Relaxed structures from a DFT study of one impact of a neutral 15 eV Ar atom on bare Ge(100), with buckled dimers (p(2×2)); incident along the normal, aimed at a point 0.1 Å from the highest Ge atom, on a line that passes 0.10 Å from Ge at the top and 1.87 Å from Ge 1.6 Å below the top

They can include metastable forms, forms that only their symmetry keeps from distorting, and reference structures, such as a clean host or a free molecule. Many lattices were held, and may come from another functional. Learned potentials proposed many of the starting structures, and made any amorphous part.

A slab after an impact (112 Ge and 32 H atoms), relaxed in r2SCAN with the first 64 atoms held:
144
Lattice="11.3135 11.3135 0 -11.3135 11.3135 0 0 0 23.7" pbc="T T F"
H -0.855 1.992 2
H 0.855 3.665 2
H -3.683 4.815 2.007
H 1.992 4.802 2
H -1.974 6.498 2.007
H 3.665 6.511 2
H -6.511 7.648 2
H -0.842 7.63 2.007
H 4.802 7.649 2
H -4.802 9.322 2
H 0.842 9.34 2.007
H 6.511 9.322 2
H -9.34 10.472 2.007
H -3.665 10.459 2
H 1.974 10.472 2.007
H 7.648 10.459 2
H -7.63 12.155 2.007
H -1.992 12.168 2
H 3.683 12.155 2.007
H 9.322 12.168 2
H -6.499 13.287 2.007
H -0.855 13.305 2
H 4.815 13.287 2.007
H -4.815 14.997 2.007
H 0.855 14.978 2
H 6.499 14.997 2.007
H -3.683 16.128 2.007
H 1.992 16.115 2
H -1.974 17.812 2.007
H 3.665 17.825 2
H -0.842 18.944 2.007
H 0.842 20.653 2.007
Ge 0 2.828 2.938
Ge -2.828 5.657 2.938
Ge 2.828 5.657 2.938
Ge -5.657 8.485 2.938
Ge 0 8.485 2.938
Ge 5.657 8.485 2.938
Ge -8.485 11.313 2.938
Ge -2.828 11.313 2.938
Ge 2.828 11.313 2.938
Ge 8.485 11.313 2.938
Ge -5.657 14.142 2.938
Ge 0 14.142 2.938
Ge 5.657 14.142 2.938
Ge -2.828 16.97 2.938
Ge 2.828 16.97 2.938
Ge 0 19.799 2.938
Ge 1.414 1.414 4.353
Ge -1.414 4.243 4.353
Ge 4.243 4.243 4.353
Ge -4.243 7.071 4.353
Ge 1.414 7.071 4.353
Ge 7.071 7.071 4.353
Ge -7.071 9.899 4.353
Ge -1.414 9.899 4.353
Ge 4.243 9.899 4.353
Ge 9.899 9.899 4.353
Ge -4.243 12.728 4.353
Ge 1.414 12.728 4.353
Ge 7.071 12.728 4.353
Ge -1.414 15.556 4.353
Ge 4.243 15.556 4.353
Ge 1.414 18.384 4.353
Ge -2.777 2.782 5.742
Ge 2.781 2.857 5.743
Ge 5.618 5.702 5.744
Ge -8.393 8.409 5.731
Ge 2.853 8.449 5.744
Ge -2.863 8.517 5.749
Ge -11.295 11.311 5.75
Ge -5.636 11.27 5.732
Ge -0.022 11.339 5.745
Ge -5.643 5.655 5.762
Ge 0.017 5.653 5.76
Ge 8.452 8.514 5.821
Ge 5.653 11.329 5.759
Ge -2.798 14.113 5.766
Ge 2.778 14.198 5.759
Ge -0.049 17.003 5.839
Ge 1.472 9.942 7.047
Ge -9.686 9.982 7
Ge -7.097 12.7 7.004
Ge -4.317 15.523 7.048
Ge -4.138 4.262 7.069
Ge -1.367 7.167 7.079
Ge 4.283 12.844 7.082
Ge 1.371 4.226 7.249
Ge 4.204 7.041 7.245
Ge -4.284 9.873 7.24
Ge -1.432 12.688 7.249
Ge 9.914 12.685 7.224
Ge 7.004 9.9 7.252
Ge 1.369 15.572 7.265
Ge 4.256 18.313 7.263
Ge -1.312 18.614 7.298
Ge -5.751 14.109 8.335
Ge 2.872 11.388 8.414
Ge -2.731 5.704 8.453
Ge 0.053 8.592 8.488
Ge -8.405 11.359 8.502
Ge 5.76 14.208 8.502
Ge 0.353 19.952 8.456
Ge 8.458 11.302 8.648
Ge -0.009 2.769 8.705
Ge 2.777 5.636 8.696
Ge -5.669 8.431 8.701
Ge 5.579 8.464 8.693
Ge -2.854 11.26 8.68
Ge -0.025 14.085 8.687
Ge 2.801 16.947 8.737
Ge -3.414 16.471 9.08
Ge -1.943 18.617 9.847
Ge -4.389 12.773 9.867
Ge -1.397 21.082 9.913
Ge -4.177 6.939 9.983
Ge 1.367 7.178 10.02
Ge 4.001 9.829 9.996
Ge 1.473 12.621 9.982
Ge -7.171 15.307 9.953
Ge -1.589 4.121 10.054
Ge -1.594 9.671 10.116
Ge -7.237 9.759 10.098
Ge -9.795 12.676 10.062
Ge 7.07 12.796 10.052
Ge 4.093 15.316 10.087
Ge 1.393 18.432 10.112
Ge -1.312 15.593 10.201
Ge 6.949 7.28 10.447
Ge -0.769 6.268 10.775
Ge 0.576 10.482 10.769
Ge -6.496 11.944 10.77
Ge 4.898 11.936 10.765
Ge 6.259 16.103 10.775
Ge 0.712 21.786 10.791
Ge -5.185 16.334 10.931
Ge -3.417 14.658 11.123
Ge -0.465 17.505 11.526
Ge -2.511 7.885 11.648
Ge 2.326 8.87 11.637
Ge 3.167 13.558 11.633
Ge -8.115 13.682 11.645
Ge 8.012 14.498 11.656
Ge 2.403 20.109 11.692

A slab after an impact (112 Ge and 32 H atoms, net moment 2 μB), relaxed in r2SCAN with the first 64 atoms held:
144
Lattice="11.3135 11.3135 0 -11.3135 11.3135 0 0 0 23.7" pbc="T T F"
H -0.855 1.992 2
H 0.855 3.665 2
H -3.683 4.815 2.007
H 1.992 4.802 2
H -1.974 6.498 2.007
H 3.665 6.511 2
H -6.511 7.648 2
H -0.842 7.63 2.007
H 4.802 7.649 2
H -4.802 9.322 2
H 0.842 9.34 2.007
H 6.511 9.322 2
H -9.34 10.472 2.007
H -3.665 10.459 2
H 1.974 10.472 2.007
H 7.648 10.459 2
H -7.63 12.155 2.007
H -1.992 12.168 2
H 3.683 12.155 2.007
H 9.322 12.168 2
H -6.499 13.287 2.007
H -0.855 13.305 2
H 4.815 13.287 2.007
H -4.815 14.997 2.007
H 0.855 14.978 2
H 6.499 14.997 2.007
H -3.683 16.128 2.007
H 1.992 16.115 2
H -1.974 17.812 2.007
H 3.665 17.825 2
H -0.842 18.944 2.007
H 0.842 20.653 2.007
Ge 0 2.828 2.938
Ge -2.828 5.657 2.938
Ge 2.828 5.657 2.938
Ge -5.657 8.485 2.938
Ge 0 8.485 2.938
Ge 5.657 8.485 2.938
Ge -8.485 11.313 2.938
Ge -2.828 11.313 2.938
Ge 2.828 11.313 2.938
Ge 8.485 11.313 2.938
Ge -5.657 14.142 2.938
Ge 0 14.142 2.938
Ge 5.657 14.142 2.938
Ge -2.828 16.97 2.938
Ge 2.828 16.97 2.938
Ge 0 19.799 2.938
Ge 1.414 1.414 4.353
Ge -1.414 4.243 4.353
Ge 4.243 4.243 4.353
Ge -4.243 7.071 4.353
Ge 1.414 7.071 4.353
Ge 7.071 7.071 4.353
Ge -7.071 9.899 4.353
Ge -1.414 9.899 4.353
Ge 4.243 9.899 4.353
Ge 9.899 9.899 4.353
Ge -4.243 12.728 4.353
Ge 1.414 12.728 4.353
Ge 7.071 12.728 4.353
Ge -1.414 15.556 4.353
Ge 4.243 15.556 4.353
Ge 1.414 18.384 4.353
Ge -1.45 18.425 4.742
Ge -0.015 0.023 5.796
Ge -2.797 2.799 5.762
Ge 2.783 2.871 5.773
Ge 0.013 5.643 5.768
Ge 5.635 5.671 5.795
Ge -8.449 8.458 5.774
Ge -2.855 8.513 5.757
Ge 2.862 8.452 5.764
Ge -5.652 11.31 5.768
Ge -0.003 11.318 5.757
Ge 5.65 11.316 5.759
Ge -2.801 14.11 5.776
Ge 2.822 14.147 5.759
Ge 5.647 16.977 5.756
Ge 8.315 8.646 5.944
Ge 0.137 16.831 5.897
Ge -1.453 7.061 7.101
Ge 1.405 9.861 7.098
Ge -7.119 12.722 7.096
Ge 4.21 12.71 7.126
Ge -4.249 15.521 7.114
Ge 7.056 15.52 7.095
Ge 1.412 21.177 7.108
Ge -4.242 9.925 7.241
Ge -1.376 12.727 7.248
Ge -1.399 1.44 7.288
Ge 1.408 4.279 7.285
Ge -7.048 7.055 7.256
Ge 4.253 7.082 7.291
Ge 1.533 15.455 7.407
Ge -1.428 18.324 7.362
Ge 6.905 10.056 7.469
Ge -2.867 5.638 8.468
Ge -0.031 8.47 8.471
Ge -8.557 11.341 8.488
Ge 2.795 11.282 8.482
Ge 5.634 14.128 8.478
Ge -5.739 14.167 8.47
Ge -0.006 19.871 8.608
Ge -5.623 8.477 8.694
Ge -2.79 11.31 8.688
Ge -2.983 16.93 8.663
Ge 0.015 2.853 8.768
Ge 2.846 5.67 8.769
Ge 8.512 11.367 8.816
Ge -0.002 14.096 8.782
Ge 2.89 16.992 8.781
Ge 5.63 8.45 8.858
Ge -7.131 9.937 10.017
Ge -4.26 12.818 9.994
Ge -1.572 4.263 10.063
Ge -4.079 7.113 10.068
Ge 1.437 7.252 10.077
Ge -1.401 9.786 10.055
Ge 4.068 9.913 10.103
Ge -9.869 12.645 10.089
Ge 1.6 12.747 10.094
Ge 7.085 12.925 10.103
Ge 4.282 15.422 10.088
Ge -6.978 15.514 10.09
Ge 1.31 18.351 10.142
Ge -1.344 15.676 10.167
Ge -4.116 18.425 10.248
Ge -1.36 21.188 10.159
Ge -4.908 4.984 10.849
Ge -0.712 6.41 10.778
Ge 0.727 10.625 10.846
Ge 4.949 12.055 10.836
Ge -6.415 12.101 10.872
Ge -3.531 14.94 10.95
Ge 2.068 20.511 10.971
Ge -0.814 17.814 11.315
Ge -2.375 8.09 11.644
Ge -8.107 13.766 11.62
Ge -3.243 3.306 11.703
Ge 2.374 8.94 11.707
Ge 3.286 13.74 11.692
Ge -5.254 16.605 11.711
Ge 0.372 22.228 11.728
